DFT results

Ga2PSb (P3m1); r²SCAN (remark: doubtful: it includes the strain energy of another functional's geometry); enthalpy of formation: -0.28 eV atom⁻¹